Computed values

Crystal  System  Theory  Remark  Stable charge state q at E_F = E_V (4H-SiC) [e]  Lowest-formation-energy charge state at the 4H-SiC conduction band minimum [e]
interstitial H atom close to the interface between SiO2 and 4H-SiC(1-100)  amorphous SiO2 layer, 1.7 Å away from interface 1, bonded to 1 oxygen atom(s) when the charge is +1 and 1 when it is -1  HISS  one site in one model; shallow levels aren't counted; its rebonding leaves an atom further out short of a bond; involves a charge that breaks a bond of the interface's own; the H stays a proton, with its electrons on the stack's own atoms  1  -1